Task: estimate the HSE06 hybrid DFT result for the cadmium hafnium fluoride Cd$_{2}$HfF$_{8}$ (space group I$\bar{4}$2m).
Answer: calculated band gap 6.8 eV